r²SCAN run on B at the Σ5 (310)[001] symmetric tilt grain boundary in fcc Cu, one solute atom per 0.81 nm² (remark: this method missed its lab check) finished: minimum segregation energy over all sites, relative to an interstitial site in bulk Cu (negative if bound) = -1.65 eV